Calculated properties

| Formula | Symmetry | Theory | Result |
|---|---|---|---|
| triclinic Ni2GaSeS2 | P1 | r²SCAN | bulk modulus B0 72 GPa |
| hexagonal Mn2GaN | P63/mmc | r²SCAN | Ga quadrupolar coupling magnitude 47.3 MHz; highest pure quadrupole resonance frequency of gallium 23.9 MHz; electric field gradient Vzz at N 0.49 ×10²¹ V/m²; N-site field-gradient asymmetry parameter 0.81; N quadrupolar coupling magnitude 0.242 MHz; highest pure quadrupole resonance frequency of nitrogen 0.230 MHz |
| Hf4CoAu | P4/mmm | r²SCAN | resistivity–mean free path product along the worst axis 78.3 ×10⁻¹⁶ Ω m² |
| tetragonal AuAlSe2 | I-42m | r²SCAN+rVV10 shifted to the HSE06 gap | direct absorption onset at α = 1 μm⁻¹ 2.83 eV; calculated absorption onset relative to the band gap 0.02 eV; direct absorption onset at α = 10 μm⁻¹ 3.31 eV; α at 589 nm (direct transitions only) 0.00 per μm; ideal solar conversion efficiency of a 0.5 micron thick PV cell without phonon-assisted absorption 6.6 % |